Computed values

GGA-PBEsol run on Co3Pd2 [R-3m], spins ferromagnetic finished: density of states within about 0.4 eV of the Fermi energy = 1.070 states/eV per atom, spin polarisation near the Fermi level = -65.95 %, maximum spin magnetic moment on a single atom = 1.924 μB
TPSS run on trigonal Hf3TiC2S2 [No. 164] (remark: doubtful: the average over energy may be far from the value at the Fermi level itself, and can even change the other way) finished: density of states within about 0.4 eV of the Fermi energy = 0.220 states/eV per atom
HSE06 hybrid DFT run on tetragonal Sr3Ru2O7 (SRO327) [No. 139], (110) plane strained biaxially by -1% finished: density of states within about 0.4 eV of the Fermi energy = 0.167 states/eV per atom, spin polarisation near the Fermi level = -95.84 %, maximum spin magnetic moment on a single atom = 1.256 μB
GGA-PBEsol run on hexagonal Ti3C2As [No. 194], (10-10)-plane biaxial strain: -3%, cell clamped out of plane finished: density of states within about 0.4 eV of the Fermi energy = 0.400 states/eV per atom, strain-induced change in total energy = 33.08 meV/atom, ⟨σ∥⟩ (tension positive) = -16.22 GPa
HSE06 hybrid DFT run on monoclinic hafnium chromium nitride (Hf5CrN6) [No. 12] (remark: not the ground state) finished: density of states within about 0.4 eV of the Fermi energy = 0.222 states/eV per atom, spin polarisation near the Fermi level = -6.03 %, maximum spin magnetic moment on a single atom = 2.510 μB
DFT-LDA run on triclinic C10H8Br2F2Sb2Pd [No. 2] finished: density of states within about 0.4 eV of the Fermi energy = 0.161 states/eV per atom
rMGGAC run on monoclinic VSn3S2Se6 [No. 10] (remark: doubtful: the run may have ended in a false, metastable or unconverged electronic or spin state) finished: density of states within about 0.4 eV of the Fermi energy = 0.373 states/eV per atom, spin polarisation near the Fermi level = 59.23 %, maximum spin magnetic moment on a single atom = 1.552 μB
SOGGA run on W3TiS7Te [P3m1] finished: density of states within about 0.4 eV of the Fermi energy = 0.165 states/eV per atom
AM05 run on VF3 [Pm-3m], spins up-up-down-down finished: density of states within about 0.4 eV of the Fermi energy = 0.636 states/eV per atom, maximum spin magnetic moment on a single atom = 1.547 μB, E − E(FM start) = 17.32 meV per V atom
HISS run on orthorhombic intermetallic FePtNi14 [No. 38], (100) plane strained biaxially by -1.5% finished: density of states within about 0.4 eV of the Fermi energy = 0.211 states/eV per atom, spin polarisation near the Fermi level = 0.36 %, maximum spin magnetic moment on a single atom = 3.361 μB
MS-PBEl run on tetragonal intermetallic Mn2RuGa3 [No. 123] finished: density of states within about 0.4 eV of the Fermi energy = 0.572 states/eV per atom, maximum spin magnetic moment on a single atom = 3.408 μB
GGA-PBEsol run on orthorhombic intermetallic Co6Ga5Al [No. 65] finished: density of states within about 0.4 eV of the Fermi energy = 0.600 states/eV per atom, G_Hill = 84.04 GPa, E_Hill = 221.2 GPa, Poisson's ratio (Voigt–Reuss–Hill average) = 0.316, polycrystalline longitudinal elastic wave velocity vl = 5.945 km s⁻¹, transverse sound velocity vt of the polycrystalline aggregate = 3.083 km s⁻¹
HSE06 hybrid DFT run on cubic lanthanum silicide (LaSi3) [No. 221] finished: density of states within about 0.4 eV of the Fermi energy = 0.421 states/eV per atom
TM run on orthorhombic intermetallic Cu3ZnAl2 [No. 71] finished: density of states within about 0.4 eV of the Fermi energy = 0.181 states/eV per atom
GGA-PBEsol run on tetragonal lanthanum zinc cadmium arsenide (La4ZnCdAs8) [No. 121], +0.5% [100] uniaxial strain finished: density of states within about 0.4 eV of the Fermi energy = 0.269 states/eV per atom, strain-induced change in total energy = 0.240 meV/atom, uniaxial stress σ (positive in tension) = 0.641 GPa
HSE06 hybrid DFT run on monoclinic zirconium molybdenum tin selenide (ZrMo2SnSe8) [No. 10], under 4 GPa finished: density of states within about 0.4 eV of the Fermi energy = 0.201 states/eV per atom